First-principles data

Calculations on Ta_W at the 71° mixed 1/2⟨111⟩ dislocation in W (#229) (dislocation with b = 1/2⟨111⟩ lying along ⟨111⟩ in the (110) slip plane, defect–image distance 8.2 Å along the line) with PBEsol yield a Ta nearest-neighbour distance in bulk of 2.75 angstrom and a Lowdin charge of Ta, bulk of 0.07 e.